Crystal & Space group & Functional & Result \\
\hline
MgTiTaCuAl4 & Pmm2 & r²SCAN & density 5.66 g/cm³; cohesive energy 4.33 eV/atom; states at Fermi level 0.321 per eV per atom \\
Ta10Sb5As2Te & Pm & rev-vdW-DF2 & density 12.28 g/cm³; energy above competing phases 15 meV/atom; states at Fermi level 0.39 per eV per atom \\